## perovskite KZnF3 [Pm-3m], +3% biaxial strain in the (001) plane, other dimensions held
PET-OMAD-S (machine-learned potential) results
E(ε) − E(0): 12.39 meV per atom
mean biaxial stress (tension positive): 4.570 GPa

## MgB2SeS3 [Cm, monoclinic], +2.25% biaxial strain in the (100) plane, other dimensions held
PET-OMat-S+D3(BJ) (machine-learned potential) results
E(ε) − E(0): 6.648 meV per atom
mean biaxial stress (tension positive): 2.593 GPa

## TiSiC2 [P63mc, hexagonal], -1.5% biaxial strain in the (10-10) plane
DFT (r2SCAN) results
E(ε) − E(0): 6.095 meV per atom
mean biaxial stress (tension positive): -5.481 GPa

## Au2S [Pn-3m, cubic], +1.6% uniaxial strain along [111], other dimensions held
DFT (r2SCAN) results
E(ε) − E(0): 1.638 meV per atom
stress along the uniaxial loading direction (positive for tension): 1.371 GPa

## BaCrNiAs2 [I-4m2, tetragonal], +2.4% biaxial strain in the (100) plane
PET-OMat-S (machine-learned potential) results
E(ε) − E(0): 8.604 meV per atom
mean biaxial stress (tension positive): 2.635 GPa

## ZnSe, +2.25% shear strain between [110] and [001]
vdW-DF-C09 results
E(ε) − E(0): 1.223 meV per atom
shear stress: 0.792 GPa

## ilmenite CdSnO3, +1.5% uniaxial strain along [11-20]
r2SCAN+D3(BJ) results
E(ε) − E(0): 1.642 meV per atom
stress along the uniaxial loading direction (positive for tension): 2.760 GPa

## Sn3Si5GeC3 [Cm, monoclinic], +3% biaxial strain in the (001) plane, other dimensions held
DFT-PBEsol results
E(ε) − E(0): 24.12 meV per atom
mean biaxial stress (tension positive): 6.636 GPa

## ZnV2O6 [C2, monoclinic], +5.4% shear strain between [010] and [001]
DFT-PBEsol results
E(ε) − E(0): 3.820 meV per atom
shear stress: 1.720 GPa

## Ge2N2O [Cmc21], +1.6% biaxial strain in the (001) plane
DFT-PBEsol results
E(ε) − E(0): 4.438 meV per atom
mean biaxial stress (tension positive): 3.242 GPa

## B20 RuSi, -3% uniaxial strain along [001]
rVV10 results
E(ε) − E(0): 7.118 meV per atom
stress along the uniaxial loading direction (positive for tension): -5.888 GPa

## trigonal AgC2N3 [P3121], +2.25% shear strain between [0001] and [11-20]
DFT (r2SCAN) results
E(ε) − E(0): 0.064 meV per atom
shear stress: 0.057 GPa

## SiO2 [C2, monoclinic], +1.5% uniaxial strain along [100]
DFT (LDA) results
E(ε) − E(0): 0.558 meV per atom
stress along the uniaxial loading direction (positive for tension): 0.733 GPa

## ordered Ge0.75Si0.25 [P3m1, trigonal], +2% biaxial strain in the (0001) plane, other dimensions held
AM05 results
E(ε) − E(0): 9.956 meV per atom
mean biaxial stress (tension positive): 3.401 GPa

## HfSnO4 [I-4m2, tetragonal], -0.8% biaxial strain in the (110) plane
DFT (r2SCAN) results
E(ε) − E(0): 1.190 meV per atom
mean biaxial stress (tension positive): -1.558 GPa

## AlB2P2As [I-4m2], +2% biaxial strain in the (001) plane
SCAN results
E(ε) − E(0): 9.078 meV per atom
mean biaxial stress (tension positive): 4.757 GPa

## Y2ZnIn [Fm-3m, cubic], +1% biaxial strain in the (110) plane
CHGNet 0.3.0 (machine-learned potential) results
E(ε) − E(0): 0.586 meV per atom
mean biaxial stress (tension positive): 0.355 GPa

## Ruddlesden-Popper Ba2SnO4 [I4/mmm, tetragonal], -0.8% biaxial strain in the (001) plane
PET-OMat-S (machine-learned potential) results
E(ε) − E(0): 1.225 meV per atom
mean biaxial stress (tension positive): -1.446 GPa

## MnIr2 [Cmmm, orthorhombic], +3.6% uniaxial strain along [010]
DFT-PBEsol results
remark: doubtful: two programs disagree under PBEsol
E(ε) − E(0): 13.93 meV per atom
stress along the uniaxial loading direction (positive for tension): 10.38 GPa

## RbCdClBr2 [P21/m], +1.5% biaxial strain in the (001) plane, other dimensions held
DFT-PBEsol results
E(ε) − E(0): 1.544 meV per atom
mean biaxial stress (tension positive): 0.497 GPa

## MnAl5 [P-62m, hexagonal], +1% biaxial strain in the (0001) plane
DFT (LDA) results
E(ε) − E(0): 2.495 meV per atom
mean biaxial stress (tension positive): 2.663 GPa

## MgAl2O4 spinel [Fd-3m, cubic], +2% uniaxial strain along [110], other dimensions held
MACE-MPA-0 (machine-learned potential) results
E(ε) − E(0): 4.013 meV per atom
stress along the uniaxial loading direction (positive for tension): 6.497 GPa

## In2AlP2As [P3m1, trigonal], -0.5% biaxial strain in the (0001) plane
N12 results
E(ε) − E(0): 0.613 meV per atom
mean biaxial stress (tension positive): -0.784 GPa

## Ga4Al4TeSe7 [P3m1], +1% uniaxial strain along [11-20]
rVV10 results
E(ε) − E(0): 0.618 meV per atom
stress along the uniaxial loading direction (positive for tension): 0.748 GPa